[PBEsol+DMFT] Sc2Ru3Ir (R-3m, rhombohedral): largest persistent d-electron local moment in the paramagnet = 0.137 μ_B, largest instantaneous d-shell magnetic moment = 1.548 μ_B, ratio of the quasiparticle effective mass to the band mass = 1.155
[PBEsol+DMFT] ZrTiPt2Si2 (P-4m2, tetragonal), ε_biax = -0.8% in the (100) plane: largest persistent d-electron local moment in the paramagnet = 0.000 μ_B, largest instantaneous d-shell magnetic moment = 1.566 μ_B
[PBEsol+DMFT] NbS2 (R-3m, rhombohedral), P = 1.5 GPa: largest persistent d-electron local moment in the paramagnet = 0.158 μ_B, largest instantaneous d-shell magnetic moment = 1.674 μ_B, ratio of the quasiparticle effective mass to the band mass = 1.108
[PBEsol+DMFT] MnSb2 (Pnnm): largest persistent d-electron local moment in the paramagnet = 1.825 μ_B, largest instantaneous d-shell magnetic moment = 2.508 μ_B, ratio of the quasiparticle effective mass to the band mass = 3.781
[PBEsol+DMFT] ScPtNiGa (P-6m2, hexagonal): largest persistent d-electron local moment in the paramagnet = 0.043 μ_B, largest instantaneous d-shell magnetic moment = 0.995 μ_B, ratio of the quasiparticle effective mass to the band mass = 1.084
[PBEsol+DMFT] SrCoS2O8 (C2/m), on the lattice of BaCoS2O8: largest persistent d-electron local moment in the paramagnet = 2.915 μ_B, largest instantaneous d-shell magnetic moment = 2.931 μ_B
[PBEsol+DMFT] KNiF2Cl2 (P4/mmm, tetragonal): largest persistent d-electron local moment in the paramagnet = 1.019 μ_B, largest instantaneous d-shell magnetic moment = 1.434 μ_B, ratio of the quasiparticle effective mass to the band mass = 2.704
[PBEsol+DMFT] Ta5Co (C2/m): largest persistent d-electron local moment in the paramagnet = 0.281 μ_B, largest instantaneous d-shell magnetic moment = 1.511 μ_B, ratio of the quasiparticle effective mass to the band mass = 1.133
[PBEsol+DMFT] Cr3Si-type Mo3Sn, ε_biax = +1.6% in the (110) plane: largest persistent d-electron local moment in the paramagnet = 0.060 μ_B, largest instantaneous d-shell magnetic moment = 1.774 μ_B, ratio of the quasiparticle effective mass to the band mass = 1.123
[PBEsol+DMFT] C54 TiSi2 (Fddd, orthorhombic), -3.6% biaxial strain in (001), no Poisson relaxation: largest persistent d-electron local moment in the paramagnet = 0.089 μ_B, largest instantaneous d-shell magnetic moment = 1.646 μ_B, ratio of the quasiparticle effective mass to the band mass = 1.089
[PBEsol+DMFT] Au3VSe4 (P-43m, cubic): largest persistent d-electron local moment in the paramagnet = 0.123 μ_B, largest instantaneous d-shell magnetic moment = 1.796 μ_B
[PBEsol+DMFT] Nb2CN (Amm2, orthorhombic): largest persistent d-electron local moment in the paramagnet = 0.057 μ_B, largest instantaneous d-shell magnetic moment = 1.645 μ_B, ratio of the quasiparticle effective mass to the band mass = 1.059
[PBEsol+DMFT] NbSnS2Se2 (P-6m2, hexagonal): largest persistent d-electron local moment in the paramagnet = 0.273 μ_B, largest instantaneous d-shell magnetic moment = 1.700 μ_B, ratio of the quasiparticle effective mass to the band mass = 1.156
[PBEsol+DMFT] FePd (I41/amd, tetragonal), ε_biax = -0.5% in the (001) plane: largest persistent d-electron local moment in the paramagnet = 2.767 μ_B, largest instantaneous d-shell magnetic moment = 2.907 μ_B
[PBEsol+DMFT] Fe2Pt (Cmmm, orthorhombic), using the Fe2Co cell parameters: largest persistent d-electron local moment in the paramagnet = 1.734 μ_B, largest instantaneous d-shell magnetic moment = 2.331 μ_B
[PBEsol+DMFT] Ru2CoAl3 (P4/mmm, tetragonal): largest persistent d-electron local moment in the paramagnet = 0.134 μ_B, largest instantaneous d-shell magnetic moment = 1.380 μ_B, ratio of the quasiparticle effective mass to the band mass = 1.246
[PBEsol+DMFT] FeCo2Ga4 (I4/mmm, tetragonal): largest persistent d-electron local moment in the paramagnet = 0.395 μ_B, largest instantaneous d-shell magnetic moment = 1.774 μ_B, ratio of the quasiparticle effective mass to the band mass = 1.563
[PBEsol+DMFT] NaLi2MoF6 (R-3), -3% uniaxial strain along [0001]: largest persistent d-electron local moment in the paramagnet = 2.874 μ_B, largest instantaneous d-shell magnetic moment = 2.966 μ_B
[PBEsol+DMFT] CaNiN (P42/mmc, tetragonal): largest persistent d-electron local moment in the paramagnet = 0.179 μ_B, largest instantaneous d-shell magnetic moment = 1.028 μ_B, ratio of the quasiparticle effective mass to the band mass = 1.519
[PBEsol+DMFT] AgCr4NiS8 (F-43m): largest persistent d-electron local moment in the paramagnet = 2.762 μ_B, largest instantaneous d-shell magnetic moment = 3.082 μ_B
[PBEsol+DMFT] Sc5FeS6 (P-31m) (remark: not the ground state): largest persistent d-electron local moment in the paramagnet = 2.486 μ_B, largest instantaneous d-shell magnetic moment = 2.660 μ_B
[PBEsol+DMFT] NiPt2Cu2Ga (P2/m): largest persistent d-electron local moment in the paramagnet = 0.144 μ_B, largest instantaneous d-shell magnetic moment = 0.995 μ_B, ratio of the quasiparticle effective mass to the band mass = 1.258
[PBEsol+DMFT] BaRuAsO6 (P312, trigonal) (remark: not the ground state): largest persistent d-electron local moment in the paramagnet = 2.406 μ_B, largest instantaneous d-shell magnetic moment = 2.717 μ_B
[PBEsol+DMFT] PtNiSi (F-43m, cubic), using the PtPdSi cell parameters: largest persistent d-electron local moment in the paramagnet = 0.100 μ_B, largest instantaneous d-shell magnetic moment = 0.992 μ_B, ratio of the quasiparticle effective mass to the band mass = 1.269
[PBEsol+DMFT] MnAg3S4 (I-42m, tetragonal): largest persistent d-electron local moment in the paramagnet = 2.038 μ_B, largest instantaneous d-shell magnetic moment = 2.635 μ_B
[PBEsol+DMFT] AgTaWMo (Pm, monoclinic): largest persistent d-electron local moment in the paramagnet = 0.093 μ_B, largest instantaneous d-shell magnetic moment = 1.758 μ_B, ratio of the quasiparticle effective mass to the band mass = 1.046
[PBEsol+DMFT] Sc2FePd (P4/mmm, tetragonal): largest persistent d-electron local moment in the paramagnet = 0.195 μ_B, largest instantaneous d-shell magnetic moment = 1.661 μ_B, ratio of the quasiparticle effective mass to the band mass = 1.178
[PBEsol+DMFT] MoGaSb (I4mm, tetragonal): largest persistent d-electron local moment in the paramagnet = 0.000 μ_B, largest instantaneous d-shell magnetic moment = 1.732 μ_B, ratio of the quasiparticle effective mass to the band mass = 1.087
[PBEsol+DMFT] ZrNb (Pm-3m): largest persistent d-electron local moment in the paramagnet = 0.297 μ_B, largest instantaneous d-shell magnetic moment = 1.812 μ_B, ratio of the quasiparticle effective mass to the band mass = 1.124
[PBEsol+DMFT] ZrTiSe4 (P2/m): largest persistent d-electron local moment in the paramagnet = 0.066 μ_B, largest instantaneous d-shell magnetic moment = 1.453 μ_B, ratio of the quasiparticle effective mass to the band mass = 1.053
[PBEsol+DMFT] NbF2Cl2 (P2/c, monoclinic), P = 4.5 GPa: largest persistent d-electron local moment in the paramagnet = 0.919 μ_B, largest instantaneous d-shell magnetic moment = 1.500 μ_B
[PBEsol+DMFT] WMoRu2 (P4/mmm, tetragonal): largest persistent d-electron local moment in the paramagnet = 0.145 μ_B, largest instantaneous d-shell magnetic moment = 1.769 μ_B, ratio of the quasiparticle effective mass to the band mass = 1.143